aqueous reaction HF + H13FSi9 (SMILES F[Si]12[SiH2][SiH]3[SiH2][SiH]([SiH2][SiH]1[SiH2]3)[SiH2]2) → H14F2Si9 (SMILES F[Si]1(F)[SiH2][SiH]2[SiH2][SiH2][SiH2][SiH]([SiH2]2)[SiH2]1), undissociated molecules at 1 mol/L in pure water, no explicit solvent by DLPNO-CCSD(T)/CBS//B3LYP-D4 plus ωB97M-V/SMD solvation (remark: checked against only a few measurements; the continuum hydrates HF too weakly) => ΔG_rxn at 25 °C -97.0 kJ mol⁻¹
an O vacancy near the interface of HfO2/SiO2 on Si(001), 2.7 Å into the amorphous HfO2 from interface 2, the first interface of SiO2 with HfO2, at a site bonded to 3 Hf by HISS (remark: one site in one model; a lower structure may be missing; the same calculation in HSE06 missed its lab check) => (+2/+1) charge transition level above the Si VBM 0.85 eV
polar orthorhombic (Pca21) Hf0.5Zr0.5O2 with Sr on 6.25% of the cation sites and compensating vacancies on 3.12% of the O sites, (111) film at -2% biaxial strain, one quasi-random Hf15Zr15Sr2O62 cell, single domain, axis 1 the long one and 3 along the polarization as counted from fluorite by DFT (LDA) (remark: not checked against measurements) => elastic constant C11 388 GPa, elastic constant C22 378 GPa, elastic constant C33 375 GPa, elastic constant C23 135 GPa, elastic constant C13 149 GPa, elastic constant C12 175 GPa
second transition state in the aqueous cleavage of the Si-N bond of SiH-NH at a corner of the cage Si4(NH)6, whose other corners bear H (a cluster model of silicon nitride) by HF with H3O⁺, 3 further explicit waters, etchant at 1 mol/L, its parts already together, associative path; at this point: Si-N breaks by B3LYP-D4/C-PCM => distance between the central Si and the leaving N 2.464 Å, absolute value of the imaginary frequency 109 cm⁻¹
MoSi2 (I4/mmm), Cu on Mo's site at the stacking fault on (110), with a shift of 1/4[1-11] by RPBE on r2SCAN geometries (remark: not checked against measurements) => E_seg at the site nearest the fault plane, negative for binding 0.616 eV, segregation energy at the lowest-energy site near the fault (negative = bound) -0.151 eV
fragmentation pathway [GaH2(NH3)]⁺ → GaH(NH3) + [H]⁺ (gas phase) by ωB97M-V//ωB97X-D3(BJ) (remark: not checked against measurements) => reaction energy for dissociation at 0 K 9.81 eV
MgCp2 adsorbed on 4H-SiC(0001), with one OH on each top Si atom, coverage 1.02 per nm², intact by HSE06-D3//r2SCAN+rVV10 (remark: not checked against measurements; an idealized termination) => E_ads (negative for stable adsorption) -0.53 eV
aluminium (Al) (Fm-3m, No. 225), (111) cleavage with Mg replacing Al atoms at the fracture plane, 3.63 Mg per nm² or 1 per 4 primitive cells of the plane, neutral cell, cut between atomic planes 2.30 Å apart by PBEsol on rescaled r2SCAN geometries (remark: not checked against measurements) => ideal work of separation to form two relaxed surfaces 1.779 J m-2